Calculated properties

DFT (r2SCAN) gives a neutral Mg vacancy (11-fold site) in Mg4Au2Sn in R-3m (28-atom cell, from the pure elements) a defect formation enthalpy ΔHf of 0.91 eV.
HSEsol predicts that a (1 1 0)-oriented cubic MgZrIrAl surface in F-43m, No. 216 (4.5 Å thick) has an ionization potential (IP) of 4.00 eV.
MS2 gives a neutral Zr vacancy (13-fold site) in Zr4RuPd in P4/mmm (24-atom cell) a DOS near EF (about ±0.4 eV) of 0.986 states/eV per atom.
DFT (PBEsol) predicts that the (100) surface of SrPdAgSi2 in I-4m2 (4.3 Å film) has a surface energy of 1.05 J m⁻².
r²SCAN+SOC predicts that Hf replacing Ti in trigonal Zr5TiN6 in P-3m1, No. 164 (1 of 4 replaced) has a DOS near EF (about ±0.4 eV) of 0.330 states/eV per atom.
DFT (LDA) gives a (0 0 1)-oriented tetragonal Na2CdSiSe4 surface in I-42m, No. 121 (9.9 Å thick) an ionization potential (IP) of 5.70 eV.
LDA+SOC predicts that a film, in (100) orientation, of Mn3Ga2Al2 (thickness: approx. 8 Å, indexing: ordered cell) has a work function of 4.54 eV.
DFT (PBEsol) gives neutral Au on the In site (next to 1 Ag and 8 Au) in monoclinic Au6AgIn3 in P2_1/m, No. 11 (supercell of 40 atoms) a DOS near EF (about ±0.4 eV) of 0.318 states/eV per atom.
r²SCAN+SOC gives a (0 1 0)-oriented orthorhombic MgY3Ir3Zn2 surface in Amm2, No. 38 (12.2 Å thick) (remark: doubtful: it includes the strain energy of another functional's geometry) a surface energy of 1.50 J m⁻².
DD-r²SCANH predicts that tetragonal YInV2O8 in I-4m2, No. 119 has a calculated maximum bandgap in the neighbourhood of the Fermi energy of 5.157 eV and a calculated occupied-unoccupied gap of 5.157 eV.
DFT (PBEsol) gives the (10-10) surface of VAu3 in P63/mmc (9.9 Å film) (remark: not the ground state) a mean nearest-neighbour (NN) spacing of 2.781 Å, a film thickness measured between the outermost atomic centers of 8.050 Å and a minimum nearest-neighbour distance of 2.758 Å.
r²SCAN+rVV10 predicts that neutral Li at an interstitial site in rhombohedral TiTaV2O6 in R3, No. 146 (40-atom supercell, elemental reference states) has a defect formation enthalpy ΔHf of -0.38 eV.